DFT results

Q: What does PBEsol give for Sc3PtGa5 [P-62m]?
A: The density of states within about 0.2 eV of the Fermi level is 0.253 states/eV per atom, the shear modulus (Hill average) is 72.27 GPa, the Young's modulus (Hill average) is 178.2 GPa, the elastic constant C11 is 192.4 GPa, the elastic constant C12 is 60.31 GPa and the elastic constant C13 is 76.08 GPa.